Calculated properties

Pt4S2Se3Te3 in Pm, no. 6, iodine substituting for tellurium (I_{Te}) (site 2 of 3), 16.7% I doping by rev-vdW-DF2 → mean density of states in a window of roughly ±0.4 eV centred on E_F 0.335 states/eV per atom